Computed values

Calculations on SrTa2O6 (P-31m) with r²SCANh yield a theoretical electronic band gap of 5.85 eV. When SrTa2O6 (phase not stated) is measured, the band gap is 4.4 eV (powder).
With r²SCAN+rVV10, we obtain for the (221) facet of PaOs3B (Pm-3m) a surface energy σ of 3.17 J m⁻².